Calculated properties

| crystal | space group | case | observed | method | remark | result |
|---|---|---|---|---|---|---|
| ScInN2 | R-3m | +1.5% uniaxial strain along [0001] | - | PET-MAD-S 1.6 (machine-learned potential) | - | energy difference ΔE with respect to the unstrained lattice 2.923 meV per atom; uniaxial stress (tension positive) 5.162 GPa |
| ordered Sc₀.₅Ga₀.₅N | P3m1 | - | - | HSE06 hybrid DFT | - | theoretical minimum direct energy gap 3.298 eV |
| CoNiB | Ima2 | - | - | r2SCAN meta-GGA | - | net magnetization 0.50 μB per atom |
| GaS | - | sheet | - | r2SCAN meta-GGA | - | ionisation energy 6.51 eV |
| Cr₂Fe₂C | P4/mmm | -2% uniaxial strain along [001] | - | LAK | doubtful: the average over energy may be far from the value at the Fermi level itself, and can even change the other way | mean density of states in a window of roughly ±0.2 eV centred on EF 0.776 states/eV per atom |
| ordered Ta₀.₅Nb₀.₅C | R3̄m | at 3 GPa | - | DFT (PBEsol) | - | mean density of states in a window of roughly ±0.2 eV centred on EF 0.333 states/eV per atom; ⟨vF⟩ 7.727 10⁵ m/s |
| fcc Cu | - | - | bulk modulus 140 GPa (fcc) | SevenNet-l3i5 (machine-learned potential) | - | B0 155 GPa |
| HgMg₃S₂Se₂ | Cmm2 | - | - | PET-OMat-S (machine-learned potential) | - | frequency of the lowest Γ-point optical mode (negative values denote imaginary frequencies) 39.47 1/cm |